Simulation summary

Q: What does DFT (PBEsol) give for Mo2Co5Ru (space group Amm2, no. 38)?
A: The volume per atom is 11.6 A^3/atom.

Task: estimate the PET-MAD-S 1.6 (machine-learned potential) result for ordered Sn0.75Ge0.25Se (space group R3m, no. 160) ([0001] axis strained uniaxially by +1%).
Answer: volume per atom 28.5 A^3/atom

Task: estimate the optPBE-vdW result for Si3N (space group Cmmm, no. 65) (at p = 1.5 GPa).
Answer: volume per atom 27.8 A^3/atom

Task: estimate the DFT (r2SCAN) result for Mg2Hg3Zn2Te7 (space group R3m, no. 160).
Answer: volume per atom 33.0 A^3/atom